{"formula": "monoclinic ScTaGa2Si2", "sg": "No. 5", "case": "(100) facet, 8.9 Å thick film", "xc": "DFT-PBE", "electronic density of states near the Fermi level (within about 0.2 eV) [states/eV per atom]": 0.585}
{"formula": "C11b NbSi2", "sg": "I4/mmm", "xc": "DFT (LDA)", "electronic density of states near the Fermi level (within about 0.2 eV) [states/eV per atom]": 0.317, "⟨v_F⟩ [10⁵ m/s]": 6.652}
{"formula": "LaCuAl3", "case": "thin (100)-oriented layer, approximately 8 Å thick, with Co on the outermost Cu sites", "xc": "DFT (LDA)", "electronic density of states near the Fermi level (within about 0.2 eV) [states/eV per atom]": 0.668}
{"formula": "rhombohedral PtTe", "sg": "No. 166", "xc": "DFT (r2SCAN)", "electronic density of states near the Fermi level (within about 0.2 eV) [states/eV per atom]": 0.458, "⟨v_F⟩ [10⁵ m/s]": 8.564}
{"formula": "TaMoGe2Si2", "sg": "C2/m", "case": "(100) surface, 4.1 Å film", "xc": "DFT-PBE", "electronic density of states near the Fermi level (within about 0.2 eV) [states/eV per atom]": 0.789}
{"formula": "rock-salt ZrN", "sg": "Fm-3m", "case": "(001) surface, 13.8 Å film", "xc": "DFT-PBE", "electronic density of states near the Fermi level (within about 0.2 eV) [states/eV per atom]": 0.295}
{"formula": "monoclinic Ti2SiGe", "sg": "No. 12", "xc": "WC", "electronic density of states near the Fermi level (within about 0.2 eV) [states/eV per atom]": 0.537}
{"formula": "orthorhombic WRuO4", "sg": "No. 65", "case": "(100) facet, 6.8 Å thick film", "xc": "DFT-PBE", "electronic density of states near the Fermi level (within about 0.2 eV) [states/eV per atom]": 0.614}